Simulation summary

compound; symmetry; system; functional; remark; result
Nowotny–Juza lithium zinc arsenide; -; -; PBEsol+D3(BJ); -; volume 16.3 Å³ per atom
Al1 As3 B2 In1 P1; Cm, #8; -; TASK; -; electron effective mass 0.26 electron masses
Hg1 Mn1 Se1 Te1; Cm, #8; -; HSE06; -; volume 30.7 Å³ per atom
Ag1 Ga1 Zr1; F-43m, #216; -; PBEsol; without LO-TO splitting; highest zone-center phonon 208 cm⁻¹
Ir1 Ni1 Sr1; Imma, #74; -; SevenNet-0 (machine-learned potential); without LO-TO splitting; highest zone-center phonon 185 cm⁻¹
C2 Ca1 Cd1 N4; R-3m, #166; superlattice period 2 + 2; optB88-vdW; doubtful: it includes the strain energy of another functional's geometry; formation energy -0.60 eV per atom
CrB-type YGe; Cmcm, #63; +1.6% isotropic strain within the (001) plane; rSCAN; -; "density of states within about 0.2 eV of the Fermi level 0.447 states/eV per atom; mean Fermi velocity 5.039 10⁵ m/s; energy relative to the unstrained cell 6.402 meV/atom; mean in-plane stress, positive in tension 2.763 GPa"
Pt1 Rh1 Ti2 Zn2; P-6m2, #187; -; r2SCAN; -; "density of states within about 0.2 eV of the Fermi level 0.800 states/eV per atom; shear modulus (Hill average) 47.20 GPa; Young's modulus (Hill average) 129.8 GPa; elastic constant C11 279.1 GPa; elastic constant C12 171.0 GPa; elastic constant C13 97.89 GPa"
F6 Li1 Ru1; P312, #149; +2.4% isotropic strain within the (0001) plane; HSE06; -; calculated band gap 3.55 eV
As1 Li1 O1 Sr2; P4/mmm, #123; -; HSE06; -; "lattice constant a 5.021 Å; lattice constant c 4.190 Å; density 4.294 g/cm³; mean distance to the nearest neighbour 2.496 Å"
Ge2 Mo1 Si2 Ta1; C2/m, #12; -; PBEsol; -; "longitudinal speed of sound in a polycrystal 6.530 km/s; transverse speed of sound in a polycrystal 4.063 km/s; elastic Debye temperature 545.6 K"
Ge1 S1 Se1 Sn1; R3m, #160; +1.5% isotropic strain within the (0001) plane; r2SCAN; -; "energy relative to the unstrained cell 2.291 meV/atom; mean in-plane stress, positive in tension 1.036 GPa"